Computed values

formula; symmetry; case; theory; minimum static SCPH frequency in the superlattice at room temperature with a PBEsol-corrected potential [cm-1]; static SCPH frequency of the lowest cell-doubling mode at room temperature with a PBEsol-corrected potential [cm-1]; static frequency of the lowest zone-centre optic mode at room temperature from SCPH using a potential corrected to PBEsol [cm-1]; anharmonicity measure σ at room temperature including zero-point motion (SCPH, PBEsol-corrected potential); volume per atom at room temperature (SCPH, PBEsol-corrected ML potential) [Å³ per atom]; phonon free energy F_ph (300 K, SCPH, PBEsol-corrected machine-learning force field) [meV per atom]
MnCo3; Fm-3m; temperature: 300; self-consistent phonons (a learned potential corrected by PBEsol, on DFT's structure as the potential relaxed it when warm); 67; 123; 210; 0.17; 11.11; -1.9